Simulation summary

Zr2N2Te (P6_3/mmc, hexagonal) | HSE06 (remark: without LO-TO splitting) | highest optical phonon frequency at Γ 630 cm⁻¹
BaSr2CaSe4 (P2/m, monoclinic) | GGA-PBEsol | V/N 30.1 Å³/atom
KAg2PTe4 (I-42m, tetragonal) | SevenNet-l3i5 (machine-learned potential) | V/N 32.8 Å³/atom
SrCa3S4 (Cmmm) | mBJ | theoretical minimum vertical band gap 3.477 eV
Ti3NbC2N2 (P4mm, tetragonal) | GGA-PBEsol | formation energy -1.34 eV/atom
ScAu4In (Cmmm, orthorhombic) | PET-OMat-S (machine-learned potential) | K_0 110 GPa
Sr2PtH4 (I4/mmm, tetragonal), (001) in-plane biaxial strain of -1% | optB88-vdW (remark: without LO-TO splitting) | highest optical phonon frequency at Γ 1978 cm⁻¹
Ca2PtB (R3m, rhombohedral) | rev-vdW-DF2 | density of states within about 0.2 eV of the Fermi energy 0.826 states/eV per atom